[PBE+D3(BJ)] hafnium ditelluride (P-3m1), ultrathin sheet, 3 ML: ⟨d_NN⟩ = 2.872 angstrom, geometric thickness (center to center of the outermost atoms) = 16.81 angstrom, average spacing between neighboring layers = 6.602 angstrom